Computed values

hydroxylated α-cristobalite SiO2(101) (single silanols, 4.9 OH/nm²), band of the Mo-O stretch of O bonded to Mo and Si (mixed with the Si-O stretch of O bonded to Mo and Si; one mode per cell) at the reacting site after the step O-MoCl4* + SiH4 → O-MoHCl3* + SiH3Cl (earlier: MoCl5 binds at O-H and loses Cl as HCl), 1.6 nm² cell
functional: r2SCAN+rVV10
remark: the product may have lower forms
average bond length for the stretching mode: 1.787 angstrom